Task: estimate the HSE06 on r²SCAN geometries result for an O atom (bonded to 1 Ga and 3 Zn at 1.95 to 2.09 Å) in a-InGaZnO (In:Ga:Zn = 2:1:3) (pristine, quenched model 7) (remark: such values missed their lab check; a learned potential made the glass).
Answer: NQCC C_Q for ¹⁷O 3.34 MHz

Task: estimate the HSE06-D3(BJ)//r²SCAN+rVV10 result for the ligand transfer F* + HI → I* + HF, which hands I to a top Li atom (originally bonded to 5 F) on LiF(100) (1.18 nm² cell) (remark: r2SCAN+rVV10 missed its lab check on barriers; no saddle was found; the ligand ends on another atom).
Answer: forward activation barrier starting from the adsorbed reactant 0.50 eV

Q: What does PBEsol on r²SCAN geometries give for Bi incorporated on the Mo sublattice (BiMo) in Al1 Mo3 (Pm$\bar{3}$n) (rich limits from the elemental reference phases or the onset of spontaneous vacancy formation, neglecting secondary compound phases) (remark: not checked against measurements)?
A: The dissolution energy of Bi from bulk Bi (Mo-rich) is 3.91 eV and the dissolution energy of Bi from bulk Bi (Al-rich) is 3.60 eV.

Q: What does rev-vdW-DF2 give for Si$_2$H$_6$* → 2 SiH$_3$* on F-precovered, Si-terminated TaSi$_2$(10$\bar{1}$2) (15.7 F nm⁻²) (surface cell area 1.53 nm²) (remark: the layer has a lower arrangement that the search missed; the barrier may be too high, as the path starts above the reactants' lowest state; the surface itself rearranges; counts from the reactant's rearranged layer; the top may be too high, as its layer is in a higher form than the reactant's; the search may have missed a lower arrangement of the layer; may include a further rebuilding of the surface; a lower path, on which other bonds change too, may exist)?
A: The d$_{TS}$(Si–Si) of the breaking bond is 2.66 Å, the transition-state imaginary-mode wavenumber with immobile slab atoms, sign dropped is 149 cm⁻¹, the q$_{Bader}$(ads) at the TS is 0.46 e and the ZPE difference between transition state and initial state is 0.03 eV.

Task: estimate the RPBE//rev-vdW-DF2 result for the reaction AlH(acac)* → Al(acac)* + H* on Al-terminated Ni2Al3(10-11) (acac: acetylacetonate) (remark: an earlier saddle may be higher).
Answer: activation barrier relative to the adsorbed reactant 0.67 eV

Q: What does ωB97M-V/SMD//B3LYP-D4 give for the second intermediate in the aqueous cleavage of the Si-C bond of SiF3-CH2Cl (a cluster model of a low-k film, as made or after a plasma) by OH⁻ (3 further explicit waters, etchant at 1 mol/L, associative path; at this point: adduct)?
A: The Wiberg bond index (WBI) for the Si-C bond to the departing group is 0.66, the IAO atomic charge at the Si centre is 1.87 e and the q$_{IAO}$(leaving C) is -0.68 e.

Task: estimate the RPBE//rev-vdW-DF2 result for Rh(acac)(cod) adsorbed on Rh(111) precovered with 11.4 Al per nm² (1.57 nm² cell, acac: acetylacetonate, cod: 1,5-cyclooctadiene) (remark: the same calculation in rev-vdW-DF2 missed its lab check on clean surfaces; a bond is so stretched that an adsorbate may be little more than its pieces; the layer has a lower arrangement that the search missed; the search may have missed a lower arrangement of the layer).
Answer: adsorption energy ΔE$_{ads}$ (exothermic negative) -1.82 eV

Task: estimate the r²SCAN+rVV10 result for the ligand transfer Cl* + Zn(CH3)2 → CH3* + ZnCl(CH3), which hands CH3 to a top Ni atom (originally bonded to 5 Cl) on NiCl2(10-14) (1.44 nm² cell).
Answer: ZPE correction to the adsorption energy before reaction 0.03 eV

Task: estimate the r²SCAN ΔSCF on r²SCAN+rVV10 geometries result for a surface O atom (bonded to 2 Al, and to Sb of the adsorbate; accepting an H bond from O; level with the adsorbate-free surface's top heavy atom) beside the adsorbed product of the step O-H* + Sb(OEt)3 → O-Sb(OEt)2* + EtOH on hydroxyl-covered (0001) face of alpha-Al$_2$O$_3$ bearing 15.3 bridged OH groups per square nanometre (θ = 0.73 nm⁻²) (remark: its lab check passed, but had no case like this; the product may have lower forms).
Answer: O 1s core-level shift excluding final-state screening, relative to the same line of the substrate 0.39 eV

Task: estimate the PBEsol on HSE06 geometries result for a F–N defect pair (FO–NO) in ferroelectric orthorhombic hafnium oxide (charge -1, spin 1/2, on the O site with 3 Hf at a mean 2.10 Å and the O site with 4 Hf at a mean 2.18 Å, about C1 symmetry, nucleus: Hf with 7 O at 2.06 to 2.25 Å, 3.15 Å from the atom with the most spin) (remark: hardly checked against measurements for such a metal; this charge is never the stable one; the electron may be partly the host's own; the orbital term is left out, and may be large; the isotropic part lacks core polarization).
Answer: isotropic hyperfine coupling constant of ¹⁷⁷Hf 2.03 MHz and ¹⁷⁷Hf anisotropic hyperfine parameter b (A∥ = a + 2b) 8.28 MHz

Task: estimate the harmonic transition-state theory on rev-vdW-DF2 result for the reaction TaCp(NH)* → Ta(Cp)* + NH* on N-terminated ε-TaN(10-11) (remark: this method missed its lab check on barriers; no saddle was found on the path).
Answer: lg(k$_{fwd}$/s⁻¹) at 200 °C 8.1, lg(k$_{fwd}$/s⁻¹) at 300 °C 9.1, lg(k$_{fwd}$/s⁻¹) at 400 °C 9.9 and log10 of the site-normalized backward rate constant in s⁻¹ at unit coverages, 300 °C 9.2

Task: estimate the harmonic transition-state theory on r²SCAN+rVV10//rev-vdW-DF2 result for SiH$_3$OC(CH$_3$)(CHC(CH$_3$)(O))* → acac* + SiH$_3$* on Ir(100) (acac: acetylacetonate) (remark: the same calculation in rev-vdW-DF2 missed its lab check on barriers; the path may rise further; it probably has a faster way to split; only an estimate, as no saddle converged; a reactant or product has no intact minimum; further bonds break past the saddle).
Answer: log10 of the reactive sticking coefficient at 300 °C 0.0

Q: What does DD-RSH-CAM give for S incorporated on the Te sublattice (STe) in tellurobismuthite (bismuth telluride) (at the 6c lattice site, which has 3 bismuth and 2 tellurium atoms as neighbours (mean distance 3.36 Å)) (remark: this method missed its lab check)?
A: The only stable charge state is 0.00 e.

Q: What does harmonic transition-state theory on optB88-vdW//rev-vdW-DF2 give for CH$_3$OH* → CH$_2$OH* + H* on Ru(10$\bar{1}$5) with 1.2 chd per nm² (1.69 nm² cell, chd: 1,3-cyclohexadiene) (remark: the same calculation in rev-vdW-DF2 missed its lab check on clean surfaces' barriers)?
A: The lg(k$_{fwd}$/s⁻¹) at 200 °C is 6.4, the lg(k$_{fwd}$/s⁻¹) at 300 °C is 7.4, the lg(k$_{fwd}$/s⁻¹) at 400 °C is 8.1 and the log10 of the site-normalized backward rate constant in s⁻¹ at unit coverages, 300 °C is 4.7.

Task: estimate the r²SCAN+rVV10 result for the band of the skeletal bend at CH bonded to two C and Si (mixed with the skeletal bend at CH bonded to two C; the higher in wavenumber of 2 such; one mode per cell) at the reacting site after the step Si-H* + CoCp2 → Si-C5H5* + CoH(C5H5) on (2×1)-reconstructed Si(100) surface with each dimer atom capped by a single H (cell area 1.2 nm²) (remark: the product may have lower forms).
Answer: relative contribution of the named vibration to the band 49 %

Task: estimate the LAK on r²SCAN geometries result for an O atom (bonded to 2 Ga and 1 Zn; 3.92 Å from the defect) at an O vacancy (charge +2; the missing O was bonded to 3 Ga; nearest metals Ga at 2.2 Å, Ga at 2.5 Å, Ga at 2.6 Å, Ga at 3.1 Å and Zn at 3.1 Å) in amorphous Ga-Zn oxide (Ga:Zn = 5:1) (remark: such values missed their lab check; a learned potential made the glass; the sign means little, as η is near 1).
Answer: NQCC C_Q for ¹⁷O 3.67 MHz

Q: What does HSE06//r²SCAN+rVV10 give for Si$_{0.5}$Ge$_{0.5}$(100) p(2×2) buckled-dimer surface with 6.5 Cl atoms nm⁻² adsorbed on the initially clean surface (1.23 nm² surface cell) (remark: one random arrangement of the alloy; r2SCAN+rVV10 missed its lab check on level shifts)?
A: The modification-induced vacuum level shift, measured against the potential deep inside the slab is 1.17 eV.

Q: What does r²SCAN+rVV10 give for the reaction O-Sn(iPr)(NMe2)2* + H2O → O-Sn(iPr)(NMe2)(OH)* + HNMe2 (co-reactant's ligand exchange; following O-H* + Sn(iPr)(NMe2)3 → O-Sn(iPr)(NMe2)2* + HNMe2; the grafted Sn is bonded to one O and two OH of the surface) on hydroxylated β-Ga2O3(010), with 5.8 terminal OH and 5.8 bridging OH per nm² (1.37 nm² cell) (remark: not checked against measurements; the reference surface relaxed to a lower form)?
A: The precursor-state adsorption energy before reaction (negative = bound) is -1.10 eV, the energy of the separated products relative to the separated reactants, at the best site found is -1.22 eV and the energy change from separated reactants to products still adsorbed on the surface is -0.53 eV.

Q: What does optB88-vdW//rev-vdW-DF2 give for Sc(MeCp)3 adsorbed on Al/Sc-terminated Al3Sc(111) precovered with 2.5 CH3CH(CH2)CH3 per nm² (2.03 nm² cell) (remark: the same calculation in rev-vdW-DF2 missed its lab check on clean surfaces)?
A: The adsorption energy ΔE$_{ads}$ (exothermic negative) is -1.91 eV and the ΔE$_{ads}$ relative to the clean surface (positive = weaker adsorption) is -0.21 eV.

Q: What does LDA give for wurtzite AlN alloyed with Ca and Sn at 16.7% and 16.7% of the cation sites, respectively (zero external stress, single Al$_{32}$Ca$_8$Sn$_8$N$_{48}$ SQS cell, lowest-lying free (unconstrained) switching path found, 48-f.u. cell) (remark: not checked against measurements)?
A: The transition-state energy for polarization switching, relative to the initial polar state is 60.8 meV per formula unit.

Task: estimate the HSE06 on r²SCAN+rVV10 geometries result for the PtS$_2$/Ga$_2$Te$_3$ heterobilayer with polar α-In$_2$Se$_3$-type Ga$_2$Te$_3$ (2×2/√3×√3 interface, twist θ = 30°, polar sheet strained to commensurability, its P toward PtS$_2$, contact on its CN = 4 side) (remark: not checked against measurements).
Answer: CBM of PtS$_2$ relative to the CBM of the polar layer -0.367 eV and conduction-band minimum (CBM) energy of PtS$_2$, with the vacuum level below the polar layer set to zero -5.136 eV

Q: What does HSE06 give for oxygen vacancy in amorphous mixed In–Si oxide, metal ratio In:Si = 14:1 (averaged over sites, E$_F$ = CBM, ½O$_2$ reference) (remark: a learned potential made the glass; not checked against measurements)?
A: The E^f (q = +2) is 1.93 eV.

Task: estimate the PBEsol ΔSCF on r²SCAN+rVV10 geometries result for a W atom (in F5W; bonded to 5 F, and to O of the surface) of the adsorbed product of the step O-H* + WF6 → O-WF5* + HF on AlN(10-10), with one OH on each top Al and one H on each top N (coverage 1.08 per nm²) (remark: its lab check passed, but had no case like this; the surface is metastable, as it has a lower form; its calibration, in a metal, may not carry over; the product may have lower forms; less sure, as electrons probably drifted into a level that the hole pulls down; functionals disagree widely; less sure for a transition metal in a compound).
Answer: W 4f7/2 binding energy (referenced to the vacuum level of the adsorbate-free surface, calibrated to one measured line) 41.81 eV

Task: estimate the RPBE on rescaled r²SCAN geometries result for a free-standing 0.46 nm thick (010) film of RhSi (Pnma) (3 atomic layers) (remark: functionals differ widely on its moments).
Answer: maximum magnetic moment per atomic site 0.13 μB, minimum atomic magnetic moment m$_{min}$ (negative when opposite to the largest moment) 0.00 μB and signed sum of atomic magnetic moments in the 12-atom cell 0.54 μB